First-principles data

- zincblende boron nitride, B-site Ni (Ni_{B}), charge -1, spin 1, about Cs symmetry, nucleus: B with 4 N at 1.51 to 1.59 Å, 2.59 Å from the atom with the most spin, mean of 2 alike: PBEsol on HSE06 geometries isotropic component of the boron-11 hyperfine interaction -1.54 MHz, A_dip(¹¹B) (A∥ = A_iso + 2A_dip) 1.07 MHz, ¹¹B quadrupolar coupling constant CQ -0.52 MHz, site spin magnetisation (Voronoi-cell integration) 0.006 electrons